First-principles data

Compound, Space group, Theory, Remark, Energy of mixing from Cu2AgSn and Au2AgSn in the Fm-3m structure [meV/atom]
CuAu3Ag2Sn2, Pn-3m, PBEsol, doubtful: the cell and its end members may not have kept one structure, 27.38
CuAuAgSn, F-43m, PET-OMat-S (machine-learned potential), -, 31.01